Simulation summary

intermetallic Fe5Co3Ni2(10-17) (R-3m) by r²SCAN => surface energy γ 2.4 J/m^2
ZrReN2 (Pnma), (112) surface by PBEsol => surface energy γ 1.6 J/m^2